First-principles data

Task: estimate the PBEsol on HSE06 geometries result for Ir on Al's site in α-Al2O3 [R-3c] (charge +2, spin 1, about C1 symmetry, nucleus: O with 3 Al at 1.91 to 2.12 Å and 1 Ir at 1.96 Å, 1.96 Å from the atom with the most spin).
Answer: isotropic ¹⁷O hyperfine constant A$_{iso}$ -2.60 MHz, axial component of the ¹⁷O hyperfine tensor, (A∥ − A$_{iso}$)/2 -6.45 MHz, nuclear quadrupole coupling constant of ¹⁷O -4.25 MHz and atomic spin population (Voronoi partitioning) 0.077 electrons

Task: estimate the HSE06 ΔSCF on r2SCAN+rVV10 geometries result for a Hf atom (bonded to 4 O, and to O of the surface) of intact adsorbed Hf(OMe)4 on amorphous SiO2 with 4.1 F per nm² (coverage 0.69 per nm²) (remark: its lab check passed, but had no case like this; one small patch, and a learned potential made the glass; the surface is metastable, as it has a lower form; its calibration, in a metal, may not carry over; at best metastable, as a reacted form is lower; less sure for a transition metal in a compound).
Answer: Hf 4f7/2 binding energy (referenced to the vacuum level of the adsorbate-free surface, calibrated to one measured line) 22.56 eV

Task: estimate the r2SCAN+rVV10 result for the reaction Ge-H* + GaMe3 → Ge-Me* + GaHMe2 (ligand's swap with surface hydrogen) on Ge(100)-(2×1), with one H on each dimer atom (1.28 nm² cell).
Answer: Ge-C bond length of the newly formed bond in the product 1.98 Å

Task: estimate the HISS result for an N dangling bond (backed by three Ga) with added F near the interface of Si3N4 on the polar faces of GaN (1.0 Å into the GaN from interface 2, the N face, (000-1), of GaN against Si3N4) (remark: one site in one model; the site was built around H, so may be tight; a lower structure may be missing; the passivant doesn't stay bonded at the defect; the defect moves or rebonds away from this site; its depth differs with its charge; not checked against measurements).
Answer: ΔE$_{rxn}$ for passivation at E$_F$ = (E$_C$ + E$_V$)/2 of GaN (molecular F$_2$ reservoir, negative = exothermic) -1.81 eV and energy of passivation by HF with release of 1/2 H$_2$ (exothermic if negative), Fermi level at mid-gap of GaN 1.23 eV